decomposition step of surface-bound cyclic CCCHCHCHCH to cyclic CCCCHCHCH plus adsorbed H on Rh(100) by harmonic transition-state theory on RPBE//rev-vdW-DF2 => log10 of the rate constant of the forward reaction in s⁻¹ at 200 °C -2.3, log10 of the rate constant of the forward reaction in s⁻¹ at 300 °C 0.5, log10 of the rate constant of the forward reaction in s⁻¹ at 400 °C 2.5, log10 kb (s⁻¹ per site, unit coverages) at 300 °C 9.4
CH3OH(ads) → CH2OH(ads) + H(ads) on Ir(111) with 1.9 nm⁻² of preadsorbed hexafluoroacetylacetonate, 1.61 nm² cell, hfac: hexafluoroacetylacetonate by harmonic transition-state theory on rev-vdW-DF2 (remark: this method missed its lab check on clean surfaces' barriers) => log10 of the rate constant of the forward reaction in s⁻¹ at 200 °C 3.6, log10 of the rate constant of the forward reaction in s⁻¹ at 300 °C 5.1, log10 of the rate constant of the forward reaction in s⁻¹ at 400 °C 6.2, log10 kb (s⁻¹ per site, unit coverages) at 300 °C 5.9